Simulation summary

crystal	symmetry	theory	remark	result
V3NiAu	I4mm	r²SCAN	-	states at Fermi level with spin-orbit coupling 0.81 per eV per atom
Mg5Cu	P4/mmm	r²SCAN	-	permittivity at 633 nm (ε1) -31; permittivity at 633 nm (ε2) 12
RbOH	P2_1/m	r²SCAN	-	mean electron mass 0.45 electron masses
Cs2KVBr6	Fm-3m	HSE	-	theoretical least direct gap 2.84 eV
Ac2N2Se	C2/c	r²SCAN shifted to the HSE06 gap	-	refractive index at 589 nm (nearly perpendicular to the bc plane) 2.83; refractive index at 589 nm (along b) 2.87; refractive index at 589 nm (at 7° from c) 3.00
C11H12O4	P-1	r²SCAN+rVV10	-	distance to the next valence band 0.19 eV
Cs2Li2NpS4	C2/m	r²SCAN+rVV10	-	mean electron mass 8.30 electron masses
Ba2PbB6O12	R-3	r²SCAN	-	mean Bader charge (Ba) 1.69 e; mean Bader charge (Pb) 1.49 e; mean Bader charge (B) 2.41 e; mean Bader charge (O) -1.61 e
BiCrSe3	P21/m	r²SCAN+rVV10	-	electron mass (at 5° from a) 0.34 m_e; electron mass (along b) 0.68 m_e; electron mass (at 5° from the normal to the ab plane) 1.1 m_e
Ba3Fe2MoO9	P-3m1	r²SCAN+U	-	distance to the next valence band of its spin 0.00 eV
RbTlGeSeS2	C2/m	r²SCAN+rVV10	-	electrons per atom (filled shells, Rb 4p) 6.0; band centre from the valence band top (filled shells, Rb 4p) -10.53 eV; electrons per atom (filled shells, Tl 6s) 1.9; band centre from the valence band top (filled shells, Tl 6s) -4.05 eV; electrons per atom (filled shells, Tl 6p) 1.0; electrons per atom (filled shells, Ge 4s) 1.2
zircon-type ScAsO4	I4_1/amd	r²SCAN	-	electron mass (in the ab plane) 0.62 m_e; electron mass (along c) 0.56 m_e
LiCa2Ge3	Pnnm	r²SCAN	-	unscreened plasma energy of free electrons 2.64 eV; least unscreened plasma energy over polarisations 0.66 eV; lowest plasmon 13.85 eV; sunlight absorbed by an opaque piece 58 %; daylight through a 10 nm film 29 %; width of hyperbolic range 0.78 eV
FeSb2O4	P42/mbc	r²SCAN+U shifted to the HSE06 gap	-	refractive index at long wavelengths 2.14; electronic permittivity 4.58; refractive index at 589 nm 2.26; birefringence at long wavelengths 0.043; birefringence at 589 nm 0.029; onset of direct absorption at 1 per μm 2.24 eV
Mg2CoGe	P63/mmc	r²SCAN	metallic, and in good metals electrons carry most of the heat	bulk over shear modulus 1.37; longitudinal sound speed 5.97 km/s; transverse sound speed 3.63 km/s; mean sound speed 4.01 km/s; Debye temperature 472 K; minimum lattice thermal conductivity 1.2 W/(m K)
Ca2Rh2GeSi	P4mm	r²SCAN	-	shear modulus 49.5 GPa; Young's modulus 122 GPa; Poisson ratio 0.23; density 5.39 g/cm³; hydrostatic bulk modulus 69.5 GPa; universal anisotropy index 0.96
La5RhSe4	I4/mmm	r²SCAN+rVV10	-	reflectance (450 nm) 26 %; reflectance (550 nm) 22 %; reflectance (633 nm) 25 %; reflectance (650 nm) 27 %
Tl3PaV2S6	C2/m	r²SCAN	-	net moment 0.00 μB per atom
MgNiSn2	Cmmm	r²SCAN	-	mean Bader basin volume (Mg) 7.7 Å³; mean Bader basin volume (Ni) 22.5 Å³; mean Bader basin volume (Sn) 27.2 Å³
Sr3Al3N5	P-1	r²SCAN shifted to the HSE06 gap	-	refractive index at long wavelengths 2.15; electronic permittivity 4.64; refractive index at 589 nm 2.23; birefringence at long wavelengths 0.048; birefringence at 589 nm 0.062; Abbe number 20
Ba6PdAg2	P2_1/c	r²SCAN	-	volume 45.9 Å³ per atom
Rb2KCaF5	P4/mmm	r²SCAN	-	electron density of states mass 0.59 m_e; effective density of conduction states at 300 K 1.2e+19 per cm³; distance to the next conduction band 1.53 eV; hole density of states mass 31 m_e; effective density of valence states at 300 K 4.2e+21 per cm³; distance to the next valence band 0.00 eV
C12H16N2O2S	P-1	r²SCAN+rVV10	-	energy above hull 211 meV/atom; cohesive energy 4.64 eV/atom; density 1.42 g/cm³
C20H26CoF8N4O10	P-1	r²SCAN+rVV10	-	elastic constant (C44) 8.5 GPa; elastic constant (C55) 7.0 GPa; elastic constant (C66) 7.8 GPa; elastic constant (C14) -1.9 GPa; elastic constant (C15) -2.0 GPa; elastic constant (C16) -2.3 GPa